{"compound": "ordered Sc0.25Ga0.25Al0.5N", "space_group": "Cm, no. 8", "system": "+0.8% isotropic strain within the (010) plane", "method": "PBE", "volume [Å³/atom]": 12.0}
{"compound": "CoRh", "space_group": "P-6m2, no. 187", "system": "+0.5% isotropic strain within the (11-20) plane", "method": "rVV10", "magnetic moment [μB/atom]": 1.25}
{"compound": "silicon carbide", "space_group": "P63/mmc, no. 194", "method": "PBEsol", "remark": "doubtful: it includes the strain energy of another functional's geometry", "energy relative to the P63mc structure [meV/atom]": 711.2}
{"compound": "Ru2GdGe2", "space_group": "I4/mmm, no. 139", "method": "PBEsol", "density of states within about 0.2 eV of the Fermi level [states/eV per atom]": 0.582, "spin polarisation near the Fermi level [%]": -7.51, "largest spin moment on one atom [μB]": 6.802}
{"compound": "ordered Ge0.5Si0.5O2", "space_group": "Cc, no. 9", "system": "-1% isotropic strain within the (100) plane", "method": "BLYP", "electron effective mass [m_e]": 0.53}
{"compound": "γ-CuTi", "space_group": "P4/nmm, no. 129", "system": "under biaxial strain of +1% in the (100) plane, other dimensions fixed", "method": "PBE", "remark": "doubtful: it includes the strain energy of another functional's geometry", "energy relative to the unstrained cell [meV/atom]": -7.568}
{"compound": "Ru3ThSi2", "space_group": "P6/mmm, no. 191", "system": "+1% isotropic strain within the (11-20) plane", "method": "r²SCAN", "density of states within about 0.2 eV of the Fermi level [states/eV per atom]": 0.589, "energy relative to the unstrained cell [meV/atom]": 4.169, "mean in-plane stress, positive in tension [GPa]": 3.741}
{"compound": "ordered Sn0.25Si0.75C", "space_group": "P-43m, no. 215", "system": "-1% isotropic strain within the (111) plane", "method": "MACE-MPA-0 (machine-learned potential)", "energy relative to the unstrained cell [meV/atom]": 3.169, "mean in-plane stress, positive in tension [GPa]": -4.383}
{"compound": "ordered Hg0.25Cd0.75S0.5Se0.5", "space_group": "P3m1, no. 156", "system": "+1% isotropic strain within the (0001) plane", "method": "r²SCAN", "theoretical smallest direct gap [eV]": 0.630}
{"compound": "WSeTe", "space_group": "P63mc, no. 186", "system": "+2% strain applied along the [11-20] axis", "method": "PBE+D3(BJ)", "lowest optical phonon at the zone centre (negative if imaginary) [cm⁻¹]": 26.64}
{"compound": "NbSTe", "space_group": "P-3m1, no. 164", "method": "PBE+D3(BJ)", "volume [Å³/atom]": 21.6}
{"compound": "Zn2RbBO3F2", "space_group": "R32, no. 155", "method": "r²SCAN", "theoretical band gap [eV]": 4.01}
{"compound": "WSbCl", "space_group": "P-6m2, no. 187", "method": "rev-vdW-DF2", "density [g/cm³]": 9.028, "mean distance to the nearest neighbour [Å]": 2.692, "lattice constant a [Å]": 3.141, "lattice constant c [Å]": 14.68, "mean distance from the Sb site to its 3 nearest neighbours [Å]": 2.822}
{"compound": "lutetium monosulfide", "space_group": "P63/mmc, no. 194", "method": "PBE+D3", "density of states within about 0.2 eV of the Fermi level [states/eV per atom]": 0.583, "mean Fermi velocity [10⁵ m/s]": 4.676, "energy relative to the rocksalt structure [meV/atom]": 78.72}
{"compound": "Ti3SnBa2O9", "space_group": "P4/mmm, no. 123", "method": "MACE-MPA-0+D3(BJ) (machine-learned potential)", "volume [Å³/atom]": 12.6}
{"compound": "ordered CdS0.2Te0.8", "space_group": "R3m, no. 160", "method": "LAK", "remark": "doubtful: it includes the strain energy of another functional's geometry", "formation energy [eV/atom]": -0.64}
{"compound": "FeNi", "space_group": "R-3m, no. 166", "method": "RPBE", "theoretical band gap [eV]": 0.00}
{"compound": "CuMn3As2", "space_group": "P4mm, no. 99", "system": "+1.2% strain applied along the [110] axis", "method": "LDA", "density of states within about 0.2 eV of the Fermi level [states/eV per atom]": 0.676, "spin polarisation near the Fermi level [%]": -30.31, "largest spin moment on one atom [μB]": 3.414}
{"compound": "Ta3LaO9", "space_group": "C2/m, no. 12", "system": "-0.8% strain applied along the [001] axis", "method": "SevenNet-0 (machine-learned potential)", "energy relative to the unstrained cell [meV/atom]": 0.458, "uniaxial stress, positive in tension [GPa]": -1.262}
{"compound": "ordered W0.5Mo0.5Se2", "system": "2D sheet, uniaxial strain of +1.5% in the sheet plane, transverse to the shortest primitive vector", "method": "HSEsol", "theoretical band gap [eV]": 1.92}
{"compound": "Ru2MnGe", "space_group": "Fm-3m, no. 225", "method": "PBE", "remark": "not the ground state", "magnetic moment [μB/atom]": 0.76}
{"compound": "ordered W0.5Mo0.5S2", "system": "2D sheet, under an in-plane biaxial strain of -2%", "method": "LDA", "electron affinity [eV]": 4.24}
{"compound": "Mn4P", "space_group": "Pm-3m, no. 221", "method": "PBEsol", "remark": "not the ground state", "density of states within about 0.2 eV of the Fermi level [states/eV per atom]": 0.934, "spin polarisation near the Fermi level [%]": -2.40, "largest spin moment on one atom [μB]": 3.910}
{"compound": "ordered Cs0.5Li0.5PbCl3", "space_group": "P4/mmm, no. 123", "method": "PBE", "lowest optical phonon at the zone centre (negative if imaginary) [cm⁻¹]": -168.4}
{"compound": "smithsonite (zinc carbonate)", "method": "PBE", "lattice constant a [Å]": 4.720, "lattice constant c [Å]": 15.26, "density [g/cm³]": 4.244, "mean distance to the nearest neighbour [Å]": 1.468, "measured": "a = 4.653, c = 15.025 Å (calcite type (smithsonite), 299 K, X-ray diffraction), density 4.35 g/cm³ (smithsonite)"}
{"compound": "Cu2CeGe2", "space_group": "I4/mmm, no. 139", "method": "PBE", "remark": "doubtful", "density of states within about 0.2 eV of the Fermi level [states/eV per atom]": 1.258, "spin polarisation near the Fermi level [%]": 72.51}
{"compound": "Au7Cu", "space_group": "C2/m", "system": "+3% biaxial strain in the (100) plane", "method": "PBEsol", "remark": "doubtful: the k-mesh, or the interpolation on it, may be too coarse", "density of states within about 0.2 eV of the Fermi level [states/eV per atom]": 0.293}
{"compound": "BaSr2Nb3O9", "space_group": "P4/mmm", "system": "-0.75% biaxial strain in the (001) plane", "method": "PBEsol", "mean in-plane stress, positive in tension [GPa]": -3.034}
{"compound": "ordered Sc0.75In0.25N", "space_group": "P-43m, no. 215", "system": "under biaxial strain of +1% in the (111) plane, other dimensions fixed", "method": "PBE", "energy relative to the unstrained cell [meV/atom]": 2.668, "mean in-plane stress, positive in tension [GPa]": 3.010}
{"compound": "Ga2B3N4P", "space_group": "Imm2, no. 44", "method": "PET-OMat-S+D3(BJ) (machine-learned potential)", "volume [Å³/atom]": 9.0}
{"compound": "lithium niobite", "space_group": "P63/mmc, no. 194", "method": "RPBE", "theoretical smallest direct gap [eV]": 1.656}
{"compound": "cubic perovskite barium zirconate", "system": "+1.6% isotropic strain within the (110) plane", "method": "GW (G₀W₀@LDA)", "theoretical band gap [eV]": 4.54, "measured": "unstrained BaZrO3 (cubic perovskite, Pm-3m): band gap 5.3 eV"}